Simulation summary

According to HSE12s, ZrAuIn [F-43m] has a calculated bandgap of 0.53 eV.
At the HSE06 hybrid DFT level, NiSi [P6_3/mmc] shows a calculated bandgap of 0.00 eV. When NiSi (Pnma) is measured, the band gap is 0 eV (metallic, no gap).
At the MACE-MPA-0+D3(BJ) (machine-learned potential) level, MgTe [R-3m] (+0.5% (0001) biaxial strain) shows an E(ε) − E(0) of 0.393 meV/atom and an average in-plane stress (σxx + σyy)/2 (tensile > 0) of 0.388 GPa.
According to vdW-DF2, AlCdF6 [R-3] has a DOS within ~0.2 eV of EF of 1.243 states/eV per atom.
According to HSE06 hybrid DFT, BaRhZn2 [R-3m] (remark: doubtful) has a ⟨vF⟩ of 5.314 10⁵ m/s.
At the optB88-vdW level, In3GaP4 [Amm2] shows an enthalpy of mixing ΔH_mix from the P42/mnm end members GaP and InP of 19.19 meV/atom.
According to optPBE-vdW, ordered In0.8Ga0.2As0.6Sb0.4 [Cm] (remark: doubtful: it includes the strain energy of another functional's geometry) has an E_f of -0.15 eV per atom.
According to HSE06 hybrid DFT, PtCoO2 [R-3m] (+1.5% biaxial strain in the (10-10) plane) has a wavenumber of the lowest-lying optical phonon at the Brillouin zone centre (negative if imaginary) of 167.2 cm^-1.